Simulation summary

r2SCAN predicts that the (110) surface of Tl2PdSnSe4 in I4/mcm (remark: may be polar) has a surface energy of 0.42 J/m².

r²SCAN+rVV10 predicts that the (001) facet of CsIn₂GaSb₂Te₂ in I4̄m2, tetragonal has a surface energy of 0.34 J/m².

r2SCAN predicts that the (001) facet of Li₄Sc₃Zr₇Ir₈Cu₃Sn₆Sb₄ in Pm, monoclinic has a surface energy of 1.39 J/m².

r2SCAN gives the (101̄3) facet of Fe₂Rh₃Zn in P3̄m1, trigonal a surface energy of 2.35 J/m².

LDA predicts that the (0001) surface of La2Pt6Si in R-3m has a surface energy of 1.19 J/m².

r2SCAN gives the (100) facet of Zr₃SnO₈ in P4̄m2, tetragonal a surface energy of 1.17 J/m².

r2SCAN gives the (211) facet of Li₂AgSbS₄ in I4̄2m, tetragonal (remark: may be polar) a surface energy of 0.47 J/m².

r2SCAN gives the (110) surface of Sn3GeO8 in Cmmm a surface energy of 1.38 J/m².

r²SCAN+rVV10 gives the (201̄) facet of Rh₂IrS₄ in C2/m, monoclinic a surface energy of 0.61 J/m².

r2SCAN predicts that the (111̄) facet of AgInSi₂O₆ in C2/c, monoclinic has a surface energy of 0.93 J/m².

r2SCAN predicts that the (111) facet of Hf₅As₄ in Cmce, orthorhombic has a surface energy of 1.21 J/m².

r²SCAN+rVV10 gives the (202̄1) facet of K₂Ca₃Pt₉P₇ in P6̄, hexagonal (remark: perhaps lowered by a distortion) a surface energy of 0.86 J/m².

r²SCAN+rVV10 predicts that the (001) facet of NaSn₆Ge₂₄MoTe₃₂ in Cm, monoclinic has a surface energy of 0.36 J/m².

r2SCAN predicts that the (011) facet of RhPtGe₂ in Pmn2₁, orthorhombic has a surface energy of 1.58 J/m².

r2SCAN gives the (10-11) surface of Al4SiC4 in P63mc (remark: may be polar) a surface energy of 2.06 J/m².

r2SCAN gives the (33-61) surface of Ba2RuGe3 in P-62m (remark: perhaps lowered by a distortion) a surface energy of 0.47 J/m².

r²SCAN+rVV10 gives the (001) surface of SrThSbS in P4/nmm a surface energy of 0.60 J/m².

r²SCAN+rVV10 predicts that the (100) facet of LaScSe₃ in Pnma, orthorhombic has a surface energy of 0.80 J/m².

r2SCAN gives the (210) facet of TaFeRuAl in F4̄3m, cubic (treated as non-magnetic) a surface energy of 3.40 J/m².

r2SCAN predicts that the (101) facet of CaBe2Ge2-type PrNi₂As₂ (treated as non-magnetic) has a surface energy of 1.12 J/m².

r²SCAN+rVV10 gives the (01-1) surface of K5In(CN2)3 in P1 a surface energy of 0.38 J/m².

r2SCAN gives the (041) facet of YSnGe in Cmcm, orthorhombic a surface energy of 0.78 J/m².

r2SCAN predicts that the (0001) facet of LiNbO3-type MgSnO₃ (remark: may be polar) has a surface energy of 1.80 J/m².

r2SCAN gives the (100) facet of B₃₇N₃₅ in Cm, monoclinic (remark: may be polar) a surface energy of 3.73 J/m².

r²SCAN+rVV10 gives the (112̄0) facet of Ga₂Al₅Te₁₀ in R3, rhombohedral a surface energy of 0.30 J/m².

r2SCAN predicts that the (112̄0) facet of Y₄Ni₁₇Ru₃ in P6̄2m, hexagonal has a surface energy of 2.09 J/m².

r²SCAN+rVV10 gives the (211) facet of Zn₃SbTe₂ in Imm2, orthorhombic a surface energy of 0.45 J/m².

PBEsol gives the (110) facet of ZrNbNi₆ in Cmmm, orthorhombic (treated as non-magnetic) a surface energy of 2.32 J/m².

r²SCAN+U predicts that the (001) surface of alpha-MoO3 in Pnma has a surface energy of 0.43 J/m².

r2SCAN predicts that the (100) surface of NiIrP6 in C2/m has a surface energy of 1.05 J/m².

r2SCAN predicts that the (010) facet of FeCo₂Si₃ in Pnma, orthorhombic has a surface energy of 2.18 J/m².

r2SCAN predicts that the (101) facet of CaF₂ in P4₂/mnm, tetragonal has a surface energy of 0.66 J/m². Measurements on CaF2 (phase not stated) find a surface energy of 0.45 J/m² (78 K).